First-principles data

Q: What does DFT-r2SCAN give for MgAl2 in P-3m1 (constrained to the CdAl2 lattice) (remark: doubtful)?
A: The density of states N(E) averaged over approximately EF ± 0.2 eV is 0.336 states/eV per atom.

Task: estimate the PBEsol+D3 result for In6AlAs7 in R3m.
Answer: ΔHf -0.24 eV atom⁻¹

Task: estimate the PET-MAD-S 1.6 (machine-learned potential) result for ScB7P8 in P-6m2 (remark: doubtful: it includes the strain energy of another functional's geometry).
Answer: ΔHf 0.21 eV atom⁻¹

Task: estimate the RPBE result for rock-salt SnSe (remark: doubtful).
Answer: GH 27.65 GPa, Young's modulus E in the Hill approximation 68.66 GPa, stiffness matrix element C44 18.33 GPa, ν_VRH 0.242, longitudinal sound velocity vl (polycrystalline) 3.770 km/s and isotropic aggregate VS 2.200 km/s
In experiments on SnSe (Pnma), the shear modulus is 9.7 GPa (ultrasonic pulse echo), the longitudinal speed of sound is 2730 m/s (ultrasonic pulse echo) and the transverse speed of sound is 1250 m/s (ultrasonic pulse echo). In experiments on SnSe (α, Pnma), the Young's modulus is 39 GPa and the Poisson's ratio is 0.22.